Calculated properties

Al<sub>2</sub>Ga<sub>3</sub>NP<sub>4</sub> [Cm], (010) surface, 5.6 Å thick layer
functional: PBEsol
ionisation energy: 5.55 eV

LaBaNO [R3m], (11-20) surface, 5.7 Å thick layer
functional: r2SCAN+rVV10
ionisation energy: 2.25 eV

LiRbSe [P4/nmm], (100) surface, 11.4 Å thick layer
functional: LDA
ionisation energy: 4.21 eV

In<sub>3</sub>ScY<sub>2</sub>Se<sub>6</sub> [C2/m], (010) surface, 6.0 Å thick layer
functional: MS1
ionisation energy: 3.78 eV

Sn<sub>4</sub>TiS<sub>5</sub>Se<sub>5</sub> [Cm], two-dimensional (2D) nanosheet, 1 monolayer
functional: rVV10
ionisation energy: 5.99 eV

ordered Mg<sub>0.4</sub>Cd<sub>0.6</sub>S<sub>0.2</sub>Te<sub>0.8</sub> [R3m], (11-20) surface, 8.9 Å thick layer
functional: LDA
ionisation energy: 5.70 eV

CaWO4 [I41/a], (101) surface, 14.2 Å film
functional: HSE06
ionisation energy: 7.15 eV

RhLiRb<sub>2</sub>Br<sub>6</sub> [P-3m1], (10-10) surface, 6.3 Å thick layer
functional: r2SCAN+rVV10
ionisation energy: 5.50 eV